r2SCAN0 gives O16PdSrZr7 (P1) (remark: the magnetic order is undecided) a net spin moment of 0.1 μ_B/atom. r²SCAN gives ZrCo4Al (F-43m) a net spin moment of 0.9 μ_B/atom.